{"formula": "wurtzite-type Al0.67Sc0.33N with magnesium substituted on 4.17% and silicon on 4.17% of the cation sites", "case": "zero stress, one Al28Sc16Si2Mg2N48 special quasirandom structure (SQS), single-domain", "xc": "HSE06", "remark": "the same calculation in r2SCAN+rVV10 missed its lab check", "piezoelectric strain coefficient d33 [pm/V]": 22.4, "piezoelectric strain coefficient d31 [pm/V]": -8.1, "piezoelectric strain coefficient d15 [pm/V]": -2.4, "d33,f piezo coefficient of a clamped thin film (c-axis direction) [pm/V]": 12.02}
{"formula": "wurtzite-type GaN with lanthanum substituted on 25% of the cation sites", "case": "zero stress, one Ga36La12N48 special quasirandom structure (SQS), single-domain", "xc": "HSE06", "remark": "the same calculation in r2SCAN+rVV10 missed its lab check", "piezoelectric strain coefficient d33 [pm/V]": 7.1, "piezoelectric strain coefficient d31 [pm/V]": -4.1, "piezoelectric strain coefficient d15 [pm/V]": -8.3, "d33,f piezo coefficient of a clamped thin film (c-axis direction) [pm/V]": 3.87}
{"formula": "C-substituted Pca2₁ Hf0.5Zr0.5O2, 6.25% of cation sites", "case": "σ = 0, Hf15Zr15C2O64 SQS (one configuration), monodomain, direction 1 = longest axis, direction 3 = +P defined from the fluorite structure", "xc": "PBEsol", "remark": "not checked against measurements", "piezoelectric strain coefficient d33 [pm/V]": -0.5, "piezoelectric strain coefficient d31 [pm/V]": -2.7, "piezoelectric strain coefficient d32 [pm/V]": -2.1, "piezoelectric strain coefficient d15 [pm/V]": -2.7, "piezoelectric strain coefficient d24 [pm/V]": 7.3, "d33,f piezo coefficient of a clamped thin film (c-axis direction) [pm/V]": -2.05}
{"formula": "orthorhombic Pca2_1 Hf0.5Zr0.5O2 with La and Ga on 6.25% and 6.25% of the cation sites and compensating V_O on 3.12% of the O sites", "case": "σ = 0, Hf14Zr14La2Ga2O62 SQS (one configuration), monodomain, direction 1 = longest axis, direction 3 = +P defined from the fluorite structure", "xc": "HSE06", "remark": "not checked against measurements", "piezoelectric strain coefficient d33 [pm/V]": -1.5, "piezoelectric strain coefficient d31 [pm/V]": -3.4, "piezoelectric strain coefficient d32 [pm/V]": -2.5, "piezoelectric strain coefficient d15 [pm/V]": -4.0, "piezoelectric strain coefficient d24 [pm/V]": 4.6, "d33,f piezo coefficient of a clamped thin film (c-axis direction) [pm/V]": -3.32}
{"formula": "wurtzite AlN with Sr on 8.33% of the cation sites and Ti on 8.33% of the cation sites", "case": "stress-free, one quasi-random Al40Sr4Ti4N48 cell, single domain", "xc": "r2SCAN", "remark": "the same calculation in r2SCAN+rVV10 missed its lab check", "piezoelectric strain coefficient d33 [pm/V]": 6.7, "piezoelectric strain coefficient d31 [pm/V]": -2.6, "piezoelectric strain coefficient d15 [pm/V]": -3.5, "d33,f piezo coefficient of a clamped thin film (c-axis direction) [pm/V]": 4.76}
{"formula": "Si-doped polar orthorhombic (Pca2_1) HfO2 with Si on 3.12% of the cation sites and uncompensated vacancies on 1.56% of the O sites", "case": "σ = 0, Hf31SiO63 SQS (one configuration), monodomain, direction 1 = longest axis, direction 3 = +P defined from the fluorite structure", "xc": "LDA", "remark": "not checked against measurements", "piezoelectric strain coefficient d33 [pm/V]": -3.1, "piezoelectric strain coefficient d31 [pm/V]": -1.4, "piezoelectric strain coefficient d32 [pm/V]": -1.4, "piezoelectric strain coefficient d15 [pm/V]": -2.0, "piezoelectric strain coefficient d24 [pm/V]": 8.4, "d33,f piezo coefficient of a clamped thin film (c-axis direction) [pm/V]": -4.10}
{"formula": "Si-doped polar orthorhombic (Pca2_1) ZrO2 with Si on 3.12% of the cation sites and uncompensated vacancies on 3.12% of the O sites", "case": "σ = 0, Zr31SiO62 SQS (one configuration), monodomain, direction 1 = longest axis, direction 3 = +P defined from the fluorite structure", "xc": "r2SCAN+rVV10", "remark": "not checked against measurements", "piezoelectric strain coefficient d33 [pm/V]": -4.7, "piezoelectric strain coefficient d31 [pm/V]": -1.7, "piezoelectric strain coefficient d32 [pm/V]": -1.8, "piezoelectric strain coefficient d15 [pm/V]": -2.4, "piezoelectric strain coefficient d24 [pm/V]": 10.6, "d33,f piezo coefficient of a clamped thin film (c-axis direction) [pm/V]": -5.86}
{"formula": "polar orthorhombic (Pca21) HfO2 with Al on 3.12% of the cation sites and V on 3.12% of the cation sites", "case": "stress-free, one quasi-random Hf30AlVO64 cell, single domain, axis 1 the long one and 3 along the polarization as counted from fluorite", "xc": "LDA", "remark": "not checked against measurements", "piezoelectric strain coefficient d33 [pm/V]": -2.4, "piezoelectric strain coefficient d31 [pm/V]": -4.8, "piezoelectric strain coefficient d32 [pm/V]": -2.0, "piezoelectric strain coefficient d15 [pm/V]": -3.6, "piezoelectric strain coefficient d24 [pm/V]": 9.3, "d33,f piezo coefficient of a clamped thin film (c-axis direction) [pm/V]": -4.37}
{"formula": "wurtzite-type AlN with beryllium substituted on 12.5% and hafnium on 12.5% of the cation sites", "case": "zero stress, one Al36Be6Hf6N48 special quasirandom structure (SQS), single-domain", "xc": "PBEsol", "remark": "the same calculation in r2SCAN+rVV10 missed its lab check", "piezoelectric strain coefficient d33 [pm/V]": 15.5, "piezoelectric strain coefficient d31 [pm/V]": -5.9, "piezoelectric strain coefficient d15 [pm/V]": -2.3, "d33,f piezo coefficient of a clamped thin film (c-axis direction) [pm/V]": 9.79}
{"formula": "orthorhombic Pca2_1 Hf0.5Zr0.5O2 with Y and Sc on 6.25% and 6.25% of the cation sites and compensating V_O on 3.12% of the O sites", "case": "σ = 0, Hf14Zr14Y2Sc2O62 SQS (one configuration), monodomain, direction 1 = longest axis, direction 3 = +P defined from the fluorite structure", "xc": "r2SCAN", "remark": "not checked against measurements; the polar phase is strongly distorted; functionals disagree widely", "piezoelectric strain coefficient d33 [pm/V]": 9.2, "d33,f piezo coefficient of a clamped thin film (c-axis direction) [pm/V]": 6.43}
{"formula": "polar orthorhombic (Pca21) HfO2 with Al on 3.12% of the cation sites, Gd on 3.12% of the cation sites and compensating vacancies on 1.56% of the O sites", "case": "stress-free, one quasi-random Hf30AlGdO63 cell, single domain, axis 1 the long one and 3 along the polarization as counted from fluorite", "xc": "LDA", "remark": "not checked against measurements", "piezoelectric strain coefficient d33 [pm/V]": -2.6, "piezoelectric strain coefficient d31 [pm/V]": -2.0, "piezoelectric strain coefficient d32 [pm/V]": -1.7, "piezoelectric strain coefficient d15 [pm/V]": -1.5, "piezoelectric strain coefficient d24 [pm/V]": 8.9, "d33,f piezo coefficient of a clamped thin film (c-axis direction) [pm/V]": -3.86}
{"formula": "orthorhombic Pca2_1 HfO2 with Gd and Sc on 6.25% and 6.25% of the cation sites and compensating V_O on 3.12% of the O sites", "case": "σ = 0, Hf28Gd2Sc2O62 SQS (one configuration), monodomain, direction 1 = longest axis, direction 3 = +P defined from the fluorite structure", "xc": "PBEsol", "remark": "not checked against measurements", "piezoelectric strain coefficient d33 [pm/V]": -1.8, "piezoelectric strain coefficient d31 [pm/V]": -1.1, "piezoelectric strain coefficient d32 [pm/V]": -2.2, "piezoelectric strain coefficient d15 [pm/V]": -0.8, "piezoelectric strain coefficient d24 [pm/V]": 8.1, "d33,f piezo coefficient of a clamped thin film (c-axis direction) [pm/V]": -2.91}